With r2SCAN+rVV10, we obtain for monoclinic WMoS$_{2}$Te$_{2}$ [Pm] an average interlayer distance d of 6.848 angstrom.